Calculated properties

Formula	Space group	Case	Functional	Calculated minimum direct band gap [eV]
ordered HfSnS3.5Se0.5	No. 8	+3% strain along [001], no Poisson relaxation	r2SCAN	0.355